a model fitted to full electron-phonon transport (PBEsol, on bands fitted to HSE06's, with spin-orbit coupling) gives CdI2-type silicon(IV) sulfide a maximum p-type power factor of 24 μW/(cm K²).

a model fitted to full electron-phonon transport (PBEsol, on bands fitted to HSE06's, with spin-orbit coupling) gives AgZn2InTe4 (I-42m) a maximum p-type power factor of 14 μW/(cm K²).

a model fitted to full electron-phonon transport (PBEsol, on bands fitted to HSE06's) gives 2H-SnS2 (P-3m1) a maximum p-type power factor of 7.6 μW/(cm K²).

a model fitted to full electron-phonon transport (PBEsol, on bands fitted to HSE06's, with spin-orbit coupling) predicts that AgCd2AlSe4 (I-42m) has a maximum p-type power factor of 7 μW/(cm K²).

a model fitted to full electron-phonon transport (PBEsol, on bands fitted to HSE06's) gives HfSnS3 (Pnma) a maximum p-type power factor of 5 μW/(cm K²).